First-principles data

When interstitial N at the metastable form of the Σ5 (310)[001] symmetric tilt grain boundary in θ-CuAl2 (one solute atom per 0.91 nm²) is calculated with DFT-PBEsol (remark: not checked against measurements; a lower structure may exist), the Rice-Wang change in the work of separation per solute atom (negative if embrittling) (solute at its most stable site on either fracture surface) is -0.07 eV. When H in an interstitial site at the commensurate RuAl(110)/3C-SiC(111) interface with Si termination on the SiC side (1 solute per 1.64 nm², 13:20 surface unit cell match, twist angle 16.1°, SiC strain 0.8% and -1.3%) is calculated with DFT-r2SCAN (remark: this method missed its lab check; an idealized interface, with no sites tried inside the SiC; includes a transfer of charge that parted faces wouldn't have), the Rice-Wang change in the work of separation per solute atom (negative if embrittling) (solute on the SiC fracture surface) is -1.16 eV and the change in the work of separation per area (solute on the SiC fracture surface) is -0.11 J/m². When silver at the coincidence-lattice interface of copper (111) with the titanium-terminated (111) face of TiN (1 solute per 0.66 nm², 4:3 surface unit cell match, twist angle 30°, TiN strain -2.4% and -2.4%) is calculated with RPBE (remark: the same calculation in r2SCAN missed its lab check; an idealized interface, with no sites tried inside the TiN; the conductor would break within itself first), the Rice-Wang change in the work of separation per solute atom (negative if embrittling) (solute on the TiN fracture surface) is -0.82 eV. When substitutional W on the Ru site at the Σ3 (111)[11̄0] symmetric tilt grain boundary of CsCl-type RuAl (area per solute atom of 0.62 nm²) is calculated with DFT-r2SCAN (remark: not checked against measurements; the fracture surfaces are metastable), the Rice-Wang change in the work of separation per solute atom (negative if embrittling) (solute left where the cleavage finds it) is 0.38 eV, the change in the work of separation per area (solute left where the cleavage finds it) is 0.10 J/m² and the free-surface segregation energy from a substitutional site in bulk RuAl (negative if bound) (solute left where the cleavage finds it) is -0.42 eV. We ran RPBE on interstitial H at the coincidence interface of Si-terminated NiSi2(111) with Ti-terminated TiN(111) (1 solute per 0.88 nm², 7:12 surface unit cell match, twist angle 10.9°, TiN strain -2.8% and -2.8%) (remark: the same calculation in r2SCAN missed its lab check; an idealized interface, with no sites tried inside the TiN; the conductor would break within itself first) and found that its Rice-Wang change in the work of separation per solute atom (negative if embrittling) (solute on the TiN fracture surface) is -0.96 eV. When bcc W symmetric tilt Σ9 (114)/[11̄0] GB with Ni solute (area per solute atom of 0.85 nm²) is calculated with RPBE (remark: only its sign in r2SCAN was checked against measurements), the Rice-Wang change in the work of separation per solute atom (negative if embrittling) (solute at its most stable site on either fracture surface) is -0.58 eV. We ran DFT-PBEsol on boron at the coincidence-lattice interface of rhodium (111) with the titanium-terminated (111) face of TiN (1 solute per 1.00 nm², 16:13 surface unit cell match, twist angle 13.9°, TiN strain -0.4% and -0.4%) (remark: the same calculation in r2SCAN missed its lab check; an idealized interface, with no sites tried inside the TiN; the conductor would break within itself first) and found that its Rice-Wang change in the work of separation per solute atom (negative if embrittling) (solute on the TiN fracture surface) is 1.22 eV. When Cl at the coherent interface of Rh(111) with Ru(0001) (one solute atom per 0.75 nm², matched at 1:1 surface cells, rotated by 0°, Ru strained by -0.6% and -0.6%) is calculated with DFT-r2SCAN (remark: this method missed its lab check; an idealized interface, with no sites tried inside the Ru; the host has moments that may be an artifact; the conductor would break within itself first), the Rice-Wang change in the work of separation per solute atom (negative if embrittling) (solute on the Rh fracture surface) is -4.84 eV and the change in the work of separation per area (solute on the Rh fracture surface) is -1.03 J/m². When Mo solute at the (112̄3)[11̄00] symmetrical tilt grain boundary in hcp Ru (area per solute atom of 0.83 nm²) is calculated with DFT-r2SCAN (remark: only its sign was checked against measurements; the host has moments that may be an artifact), the Rice-Wang change in the work of separation per solute atom (negative if embrittling) (solute left where the cleavage finds it) is 0.25 eV and the change in the work of separation per area (solute left where the cleavage finds it) is 0.05 J/m². When grain-boundary Mg in fcc Al, S11 (113)[11̄0] symmetric tilt boundary (area per solute atom of 0.93 nm²) is calculated with DFT-PBEsol (remark: only its sign in r2SCAN was checked against measurements), the Rice-Wang change in the work of separation per solute atom (negative if embrittling) (solute at its most stable site on either fracture surface) is -0.24 eV. We ran RPBE on interstitial hydrogen impurity at the Σ5 (310)[001] symmetric tilt grain boundary of CsCl-type RhAl (area per solute atom of 0.84 nm²) (remark: not checked against measurements) and found that its Rice-Wang change in the work of separation per solute atom (negative if embrittling) (solute at its most stable site on either fracture surface) is -0.66 eV. When B segregant at the Al-terminated Ir(111)/α-Al₂O₃(0001) coincidence interface (1 solute per 0.77 nm², 3:1 surface unit cell match, twist angle 30°, Al₂O₃ strain -1.1% and -1.1%) is calculated with DFT-r2SCAN (remark: this method missed its lab check; an idealized interface, with no sites tried inside the Al2O3; the cell's two interfaces act on each other across the thin layer), the Rice-Wang change in the work of separation per solute atom (negative if embrittling) (solute on the Ir fracture surface) is -0.03 eV and the change in the work of separation per area (solute on the Ir fracture surface) is -0.01 J/m². We ran RPBE on H at the coincidence boundary between Rh (111) and Ti (0001) (A = 1.00 nm² per solute, coincidence lattice of 16:13 surface meshes, azimuthal rotation 13.9°, Ti strained by 1.6% and 1.6%) (remark: the same calculation in r2SCAN missed its lab check; an idealized interface, with no sites tried inside the Ti; the conductor would break within itself first) and found that its Rice-Wang change in the work of separation per solute atom (negative if embrittling) (solute on the Ti fracture surface) is -0.46 eV. When tungsten at the coincidence-lattice interface of copper (111) with the (0001) face of β-phase Si₃N₄ (1 solute per 0.50 nm², 9:1 surface unit cell match, twist angle 0°, Si₃N₄ strain -0.3% and -0.3%) is calculated with DFT-PBEsol (remark: the same calculation in r2SCAN missed its lab check; an idealized interface, with no sites tried inside the Si3N4; the conductor would break within itself first; the fracture surfaces are metastable), the Rice-Wang change in the work of separation per solute atom (negative if embrittling) (solute on the Cu fracture surface) is 0.51 eV. We ran DFT-r2SCAN on Si substituting for Al at the coincidence interface of Al3Sc(111) with N-terminated WC-type TaN(0001) (one solute atom per 0.87 nm², matched at 1:4 surface cells, rotated by 0°, TaN strained by -1.6% and -1.6%) (remark: this method missed its lab check; an idealized interface, with no sites tried inside the TaN; the conductor would break within itself first; the fracture surfaces are metastable) and found that its Rice-Wang change in the work of separation per solute atom (negative if embrittling) (solute on the Al3Sc fracture surface) is -0.45 eV and its change in the work of separation per area (solute on the Al3Sc fracture surface) is -0.08 J/m². We ran DFT-r2SCAN on Cu substituting for Mo at the (112)[1-10] symmetric tilt grain boundary in C11b MoSi2 (one solute atom per 0.82 nm²) (remark: not checked against measurements) and found that its Rice-Wang change in the work of separation per solute atom (negative if embrittling) (solute at its most stable site on either fracture surface) is -2.11 eV, its change in the work of separation per area (solute at its most stable site on either fracture surface) is -0.41 J/m² and its free-surface segregation energy from a substitutional site in bulk MoSi2 (negative if bound) (solute at its most stable site on either fracture surface) is -2.76 eV. We ran RPBE on Mg solute at the Σ5(210)[001] STGB in bcc Mo (area per solute atom of 0.89 nm²) (remark: only its sign in r2SCAN was checked against measurements) and found that its Rice-Wang change in the work of separation per solute atom (negative if embrittling) (solute left where the cleavage finds it) is -0.66 eV. We ran DFT-r2SCAN on P replacing Ni at the coincidence heterointerface of NiAl(110) and the Si-terminated (111) face of 3C-SiC (1 solute per 1.16 nm², 10:14 surface unit cell match, twist angle 10.9°, SiC strain 1.4% and -0.6%) (remark: this method missed its lab check; an idealized interface, with no sites tried inside the SiC) and found that its Rice-Wang change in the work of separation per solute atom (negative if embrittling) (solute on the NiAl fracture surface) is -0.54 eV and its change in the work of separation per area (solute on the NiAl fracture surface) is -0.07 J/m². When substitutional Si on Al sites at the Al₃Sc(111)/O-terminated α-quartz SiO₂(0001) coincidence interface (1 solute per 0.87 nm², 3:4 surface unit cell match, twist angle 30°, SiO₂ strain 1.7% and 1.7%) is calculated with DFT-PBEsol (remark: the same calculation in r2SCAN missed its lab check; an idealized interface, with no sites tried inside the SiO2; the partner has distorted; a lower structure may exist; the conductor would break within itself first; the fracture surfaces are metastable; the bare oxygen-rich face may have a lower form), the Rice-Wang change in the work of separation per solute atom (negative if embrittling) (solute on the Al3Sc fracture surface) is -0.11 eV. When Sc-site Si at the commensurate Al₃Sc(111)/TiN(111) heterointerface, N-terminated on the TiN side (1 solute per 0.87 nm², 1:4 surface unit cell match, twist angle 0°, TiN strain -3.4% and -3.4%) is calculated with DFT-r2SCAN (remark: this method missed its lab check; an idealized interface, with no sites tried inside the TiN; the conductor would break within itself first), the Rice-Wang change in the work of separation per solute atom (negative if embrittling) (solute on the Al3Sc fracture surface) is -0.19 eV and the change in the work of separation per area (solute on the Al3Sc fracture surface) is -0.04 J/m². When interstitial H at the metastable form of the coincidence interface of RuAl(110) with O-terminated α-quartz SiO2(0001) (1 solute per 1.26 nm², 10:6 surface unit cell match, twist angle 0°, SiO₂ strain 1.1% and -1%) is calculated with DFT-PBEsol (remark: the same calculation in r2SCAN missed its lab check; an idealized interface, with no sites tried inside the SiO2; the partner has distorted; the clean interface may be only metastable; the interface was relaxed in a higher electronic state; the conductor would break within itself first; the fracture surfaces are metastable; the bare oxygen-rich face may have a lower form), the Rice-Wang change in the work of separation per solute atom (negative if embrittling) (solute on the RuAl fracture surface) is 0.09 eV. We ran DFT-PBEsol on Ag at the Σ11 (113)[1-10] symmetric tilt grain boundary in fcc Rh (one solute atom per 0.84 nm²) (remark: only its sign in r2SCAN was checked against measurements) and found that its Rice-Wang change in the work of separation per solute atom (negative if embrittling) (solute at its most stable site on either fracture surface) is -1.08 eV. When substitutional W on the Al site at the Σ3 (112)[11̄0] symmetric tilt grain boundary of CsCl-type IrAl (area per solute atom of 0.88 nm²) is calculated with DFT-r2SCAN (remark: not checked against measurements), the Rice-Wang change in the work of separation per solute atom (negative if embrittling) (solute left where the cleavage finds it) is 0.26 eV, the change in the work of separation per area (solute left where the cleavage finds it) is 0.05 J/m² and the free-surface segregation energy from a substitutional site in bulk IrAl (negative if bound) (solute left where the cleavage finds it) is -1.26 eV. We ran DFT-r2SCAN on Bi at the Cu/TaN coincidence phase boundary, (111) plane of Cu against the Ta-terminated (0001) plane of WC-type TaN (1 solute per 0.66 nm², 4:3 surface unit cell match, twist angle 30°, TaN strain -0.6% and -0.6%) (remark: this method missed its lab check; an idealized interface, with no sites tried inside the TaN; the host has moments that may be an artifact; the conductor would break within itself first) and found that its Rice-Wang change in the work of separation per solute atom (negative if embrittling) (solute on the Cu fracture surface) is -2.64 eV and its change in the work of separation per area (solute on the Cu fracture surface) is -0.64 J/m². We ran DFT-PBEsol on B in an interstitial site at the (101) twin boundary of MnP-structured NiSi (area per solute atom of 1.01 nm²) (remark: not checked against measurements; the fracture surfaces are metastable) and found that its Rice-Wang change in the work of separation per solute atom (negative if embrittling) (solute at its most stable site on either fracture surface) is -0.01 eV. When interstitial F at the Σ5 (310)[001] symmetric tilt grain boundary in L12 Al3Sc (one solute atom per 1.06 nm²) is calculated with DFT-PBEsol (remark: not checked against measurements), the Rice-Wang change in the work of separation per solute atom (negative if embrittling) (solute at its most stable site on either fracture surface) is -1.49 eV. We ran RPBE on H at the Ir/TaN coincidence phase boundary, (111) plane of Ir against the N-terminated (0001) plane of WC-type TaN (1 solute per 1.02 nm², 16:13 surface unit cell match, twist angle 13.9°, TaN strain 2.7% and 2.7%) (remark: the same calculation in r2SCAN missed its lab check; an idealized interface, with no sites tried inside the TaN; the fracture surfaces are metastable) and found that its Rice-Wang change in the work of separation per solute atom (negative if embrittling) (solute on the Ir fracture surface) is -0.60 eV. When O at the coincidence boundary between Ir (111) and Ti (0001) (A = 1.02 nm² per solute, coincidence lattice of 16:13 surface meshes, azimuthal rotation 13.9°, Ti strained by 2.7% and 2.7%) is calculated with RPBE (remark: the same calculation in r2SCAN missed its lab check; an idealized interface, with no sites tried inside the Ti; the interface's composition is only metastable; a lower structure may exist; a lower, rearranged form isn't counted; the conductor would break within itself first), the Rice-Wang change in the work of separation per solute atom (negative if embrittling) (solute on the Ti fracture surface) is -1.46 eV. We ran DFT-r2SCAN on the Cu(111)/Si-terminated 3C-SiC(111) coincidence interface containing C (1 solute per 0.72 nm², 13:9 surface unit cell match, twist angle 13.9°, SiC strain -1.4% and -1.4%) (remark: this method missed its lab check; an idealized interface, with no sites tried inside the SiC; the conductor would break within itself first; includes a transfer of charge that parted faces wouldn't have) and found that its Rice-Wang change in the work of separation per solute atom (negative if embrittling) (solute on the SiC fracture surface) is -2.07 eV and its change in the work of separation per area (solute on the SiC fracture surface) is -0.46 J/m². We ran DFT-PBEsol on C at the coincidence interface of Ru(0001) with N-terminated WC-type TaN(0001) (one solute atom per 1.01 nm², matched at 16:13 surface cells, rotated by 13.9°, TaN strained by 2.2% and 2.2%) (remark: the same calculation in r2SCAN missed its lab check; an idealized interface, with no sites tried inside the TaN; the fracture surfaces are metastable) and found that its Rice-Wang change in the work of separation per solute atom (negative if embrittling) (solute on the TaN fracture surface) is 0.16 eV. We ran DFT-PBEsol on H segregated at the Σ9 (114)[11̄0] symmetric tilt grain boundary in fcc Ir (area per solute atom of 1.25 nm²) (remark: only its sign in r2SCAN was checked against measurements; the parted cell's thin grains changed as it relaxed) and found that its Rice-Wang change in the work of separation per solute atom (negative if embrittling) (solute at its most stable site on either fracture surface) is -0.88 eV. When interstitial N at the Σ3 (111)[1-10] symmetric tilt grain boundary in fluorite NiSi2 (area per solute atom of 0.88 nm²) is calculated with RPBE (remark: not checked against measurements), the Rice-Wang change in the work of separation per solute atom (negative if embrittling) (solute left where the cleavage finds it) is 0.17 eV.